Computed values

crystal & system & theory & remark & Arrhenius activation energy of the reaction from the adsorbed state (250 °C) [eV] & log10 of the prefactor of the reaction from the adsorbed state in s⁻¹ (250 °C) & log10 of the rate constant of the reaction from the adsorbed state in s⁻¹ (250 °C) & log10 of the reverse rate constant in s⁻¹ (250 °C) & log10 of the reaction probability per collision (250 °C) \\
\hline
bare Ru(0001) & reaction HfCp(NMe2)3 → C11H22HfN3* + H* (by C-H scission; HfCp(NMe2)3 = (cyclopentadienyl)tris(dimethylamido)hafnium) at a full inhibitor layer of trimethoxy(propyl)silane (bound by Si(nPr)(OMe)3 → SiC6H15O3* + ½ H2; 1.9 per nm²), less one molecule per cell,, 1.57 nm² cell, gas at 10 Pa & transition-state theory on r2SCAN+rVV10 & not checked against measurements; with estimated vibrations & 0.64 & 13.1 & 7.0 & 5.2 & 0.0 \\